Task: estimate the transition-state theory on rev-vdW-DF2//r2SCAN+rVV10 result for RuO4 adsorbed on a full inhibitor layer of 1-hexyne (bound by BuCCH → C6H9* + ½ H2; 5.6 per nm²) on bare TiN(100) slab (1.78 nm² periodic slab, gas held at 10 Pa) (remark: not checked against measurements; it binds more strongly between the inhibitors; its electronic state is in doubt; the adsorbed precursor is ionized, so this holds only at about one per cell; with estimated vibrations).
Answer: log₁₀ of the equilibrium fractional surface coverage of the undissociated molecule at 250 °C, reactions excluded -5.6

Task: estimate the transition-state theory on optB88-vdW//r2SCAN+rVV10 result for HfCl4 adsorbed on Cl-covered Cu(100) (θ = 0.5 ML, fourfold hollow, c(2×2)) (1.01 nm² periodic slab, gas held at 10 Pa) (remark: not checked against measurements).
Answer: log₁₀ of the equilibrium fractional surface coverage of the undissociated molecule at 250 °C, reactions excluded -7.9

Task: estimate the transition-state theory on rev-vdW-DF2//r2SCAN+rVV10 result for bis(hexafluoroacetylacetonato)copper adsorbed on a-SiO2 slab with 4.1 surface OH per nm² (2.90 nm² periodic slab, gas held at 10 Pa) (remark: not checked against measurements; one patch of a glass that a learned potential made; the slab has a lower form).
Answer: log₁₀ of the equilibrium fractional surface coverage of the undissociated molecule at 250 °C, reactions excluded -5.1

Q: What does transition-state theory on ωB97M-V//r2SCAN+rVV10 give for HfCl4 adsorbed on a full inhibitor layer of aniline (bound by aniline → aniline*; 3.3 per nm²) on F-terminated amorphous HfO2 (6.7 F nm⁻²) (1.19 nm² periodic slab, gas held at 10 Pa) (remark: not checked against measurements; one patch of a glass that a learned potential made; the slab has a lower form; with estimated vibrations)?
A: The log₁₀ of the equilibrium fractional surface coverage of the undissociated molecule at 250 °C, reactions excluded is -7.4.

Q: What does transition-state theory on r2SCAN+rVV10 give for HfCl4 adsorbed on a full inhibitor layer of butanethiol (bound by BuSH → C4H9S* + ½ H2; 6.1 per nm²) on clean (110) facet of W (1.48 nm² periodic slab, gas held at 10 Pa) (remark: not checked against measurements; with estimated vibrations)?
A: The log₁₀ of the equilibrium fractional surface coverage of the undissociated molecule at 250 °C, reactions excluded is -10.5.

Q: What does transition-state theory on rev-vdW-DF2//r2SCAN+rVV10 give for bis(ethylcyclopentadienyl)ruthenium adsorbed on a full inhibitor layer of (dimethylamino)trimethylsilane (bound by SiMe3(NMe2) → SiC3H9* + C2H6N*; 1.1 per nm²), less one molecule per cell, on (110) face of molybdenum with a half monolayer of atomic oxygen adsorbed in threefold hollow positions (2×1 periodicity) (1.82 nm² periodic slab, gas held at 10 Pa) (remark: not checked against measurements; with estimated vibrations)?
A: The log₁₀ of the equilibrium fractional surface coverage of the undissociated molecule at 250 °C, reactions excluded is -5.8.